Simulation summary

compound	symmetry	theory	result
LiCdSb	F-43m	HSE06	calculated E$_{g}$^dir 1.05 eV
BeZn$_{8}$As$_{6}$	#35	HSE06	calculated E$_{g}$^dir 0.61 eV
BiIrSe$_{3}$	#62	HSE06	calculated E$_{g}$^dir 1.60 eV
MgBe$_{4}$Se$_{5}$	#82	HSE06	calculated E$_{g}$^dir 4.07 eV; calculated E$_{g}$ (with SOC) 3.48 eV
Rb$_{6}$CaF$_{8}$	#225	r2SCAN	calculated E$_{g}$^dir 6.20 eV
Zn$_{2}$InNS$_{2}$	#44	HSE06	calculated E$_{g}$^dir 2.00 eV; calculated E$_{g}$ (with SOC) 1.99 eV
LiMg2NTe	P4/mmm	HSE06	calculated E$_{g}$^dir 1.95 eV; calculated E$_{g}$ (with SOC) 1.80 eV
SnGeSeS	Pmc21	HSE06	calculated E$_{g}$^dir 1.21 eV
BIT	#220	r2SCAN	calculated E$_{g}$^dir 4.26 eV
HgAl2Ge2O6	P-31m	HSE06	calculated E$_{g}$^dir 3.24 eV; calculated E$_{g}$ (with SOC) 2.69 eV; density 4.82 g/cm³; energy relative to the most stable decomposition products 36 meV atom⁻¹
Ba3GaN3	P63/m	HSE06	calculated E$_{g}$^dir 1.28 eV
germanium ditelluride	#122	HSE06	calculated E$_{g}$^dir 1.82 eV